Calculated properties

PBEsol + Boltzmann transport with a constant mean free path gives B2 TiFe (r2SCAN-relaxed structure) (remark: the same calculation in r2SCAN missed its lab check) a low-field Hall coefficient R0 at T = 295 K of 2.79 ×10⁻¹⁰ m³/C.

r²SCAN+SOC + Boltzmann transport with a constant mean free path predicts that Pt2CuAl (space group P4/mmm) (r2SCAN structure) (remark: the same calculation in r2SCAN missed its lab check) has a normal Hall coefficient at 295 K (low field along a, negative for n-type conduction) of 3.63 ×10⁻¹⁰ m³/C, an initial slope dρ_H/dB of the ordinary Hall resistivity at 295 K for B ∥ c (negative if electron-like) of 9.41 ×10⁻¹⁰ m³/C and an orientationally averaged weak-field ordinary Hall coefficient at 295 K of 5.56 ×10⁻¹⁰ m³/C.